intermetallic Co3Pt2Al in P4/mmm by EAM (force field) (remark: without LO-TO splitting) => highest Γ-point phonon frequency 294 cm⁻¹
intermetallic Pd2Bi in Cmc21 by PBEsol (remark: without LO-TO splitting) => highest Γ-point phonon frequency 174 cm⁻¹
intermetallic Pd5Ag2 in C2/c by PBEsol (remark: without LO-TO splitting) => highest Γ-point phonon frequency 214 cm⁻¹
InSbTe4 in C2/m by PBEsol (remark: without LO-TO splitting) => highest Γ-point phonon frequency 142 cm⁻¹
intermetallic ScHf3Pt2 in Pmc21 by PBEsol (remark: without LO-TO splitting) => highest Γ-point phonon frequency 240 cm⁻¹
RaCd2As2 (radium cadmium arsenide) in P-3m1 by PBEsol (remark: without LO-TO splitting) => highest Γ-point phonon frequency 163 cm⁻¹
intermetallic Mg3ZnIn2 in P4/mmm by PBEsol (remark: without LO-TO splitting) => highest Γ-point phonon frequency 209 cm⁻¹
NaAgF2 (sodium silver fluoride) in C2/m by PBEsol (remark: without LO-TO splitting) => highest Γ-point phonon frequency 469 cm⁻¹
TiTa2Ge2 (titanium tantalum germanide) in P4/mbm by PET-MAD-S 1.6 (machine-learned potential) (remark: without LO-TO splitting) => highest Γ-point phonon frequency 320 cm⁻¹
Ga4S2SeTe in Pm by PET-OMat-S+D3(BJ) (machine-learned potential) (remark: without LO-TO splitting) => highest Γ-point phonon frequency 329 cm⁻¹
PdNiGe (palladium nickel germanide) in P-62m by MACE-MPA-0 (machine-learned potential) (remark: without LO-TO splitting) => highest Γ-point phonon frequency 261 cm⁻¹
IrPTe in Pmn21 by SevenNet-l3i5 (machine-learned potential) (remark: without LO-TO splitting) => highest Γ-point phonon frequency 362 cm⁻¹
HfZrRuCo in F-43m by PBEsol (remark: without LO-TO splitting) => highest Γ-point phonon frequency 206 cm⁻¹
Tl2Cu2ZrS4 (thallium copper zirconium sulfide) in C2/m by PBEsol (remark: without LO-TO splitting) => highest Γ-point phonon frequency 320 cm⁻¹
KSrRhH6 in F-43m by PET-OMat-S (machine-learned potential) (remark: without LO-TO splitting) => highest Γ-point phonon frequency 1852 cm⁻¹
IrNiCu2 in P4mm by SevenNet-l3i5 (machine-learned potential) (remark: without LO-TO splitting) => highest Γ-point phonon frequency 208 cm⁻¹